{"formula": "rhombohedral Y6BiO12", "sg": "R-3", "case": "under uniaxial strain of -2.4% in the [0001] direction, other dimensions fixed", "xc": "GGA-PBEsol", "lowest optical phonon at the zone centre (negative if imaginary) [cm⁻¹]": 128.9}